(11-20)-oriented Hg2Zn3SeTe4 surface (#160), thickness t = 6.5 Å by DFT-HSE06 -> EA 3.8 eV
(110)-oriented Sr2OTe surface (#63), thickness t = 8.1 Å by HISS+SOC -> EA 1.8 eV
(11-20)-oriented CsNaPH surface (#156), thickness t = 5.1 Å by r2SCAN+D3(BJ) -> EA 1.2 eV
(110)-oriented BaCuBi surface (#109), thickness t = 5.0 Å by DFT-PBEsol -> EA 3.3 eV